We ran DFT-PBE on Ag3Pt (Pm-3m, #221) (remark: doubtful: it includes the strain energy of another functional's geometry) and found that its alloy formation energy referenced to the Fm-3m phases of platinum and silver is 10.28 meV atom⁻¹.

We ran DFT-PBE on L1₂-ordered AgPt3 (remark: doubtful: it includes the strain energy of another functional's geometry) and found that its alloy formation energy referenced to the Fm-3m phases of platinum and silver is 27.20 meV atom⁻¹.